Computed values

C8H8ClNO2 (P21)
functional: r2SCAN+rVV10 shifted to the HSE06 gap
refractive index at long wavelengths: 1.79
electronic permittivity: 3.22
refractive index at 589 nm: 1.86
birefringence at long wavelengths: 0.372
birefringence at 589 nm: 0.427
Abbe number: 15